Computed values

When CsSb5Te8 (C2/m) is calculated with r2SCAN+rVV10, the magnetic moment is 0.00 μB per atom. As measured, CdTe (F-43m) has a shear modulus of 14.2 GPa and a Young's modulus of 38.4 GPa. We ran r2SCAN+rVV10 on the cadmium telluride CdTe (non-spin-polarized) and found that its shear modulus is 13.6 GPa and its Young's modulus is 36.9 GPa. We ran r²SCAN on tetragonal intermetallic MnIn3(102) surface (P4_2/mnm) and found that its surface energy is 0.71 J/m². We ran r2SCAN+U+rVV10 on orthorhombic calcium copper oxide Ca2Cu2O5 (Pna2_1) and found that its shear modulus is 35 GPa and its Young's modulus is 88 GPa. We ran r2SCAN+rVV10 on Ag3ZrTe4 (P-43m) and found that its shear modulus is 4 GPa and its Young's modulus is 12 GPa. We ran GGA-PBEsol on tetragonal calcium nickel germanide CaNi2Ge2(103) surface (I4/mmm) (non-spin-polarized) and found that its work function is 4.03 eV. When YNi5Zn7 (Imm2) is calculated with r²SCAN, the calculated band gap is 0.00 eV. When tetragonal titanium telluride Ti5Te4(310) surface (I4/m) is calculated with r²SCAN, the work function is 4.01 eV.